r2SCAN+SOC run on Sc6Au5Ga(010) slab (Cmmm, orthorhombic), slab thickness = 7.1 Å (remark: doubtful) finished: mean density of states in a window of roughly ±0.2 eV centred on EF = 0.776 states/eV per atom
HSE06 run on PbZrO3 (Pbam), Ga substituting for Pb (8-fold site), 1 in 8 finished: substitution energy = 0.67 eV